| crystal | case | method | remark | result |
|---|---|---|---|---|
| wurtzite AlN with Si on 8.33% of the cation sites and C on 8.33% of the anion sites | stress-free, one quasi-random Al44Si4C4N44 cell | PBEsol | not checked against measurements | lattice constant a 3.113 Å; lattice constant c 4.984 Å |
| anatase polymorph of TiO2 with 1 Ga and 1 V incorporated substitutionally at Ti sites for every 8 formula units | most stable of the configurations tested, unstressed P-42m structure, axes as in ideal anatase with a ≤ b | LDA | not checked against measurements | lattice constant a 3.715 Å; lattice constant b 3.715 Å; lattice constant c 9.540 Å; volume per formula unit 32.91 Å³ |